L12 Pd3Sn (space group Pm-3m) was studied in r2SCAN with spin–orbit coupling (remark: The undoped crystal's own electrons and holes change the coefficient by 10 μV/K or more up to 10²¹ per cm³ at 300 K, up to 10²¹ at 600 K and up to 10²¹ at 900 K, and the second set's often at heavier doping and lower temperature too. Those values hang on the overlap, and on giving electrons and holes the same relaxation time), where its Seebeck coefficient α at 300 K without doping equals 43 μV K⁻¹, its Seebeck coefficient α at 600 K without doping equals 63 μV K⁻¹ and its Seebeck coefficient α at 900 K without doping equals 61 μV K⁻¹.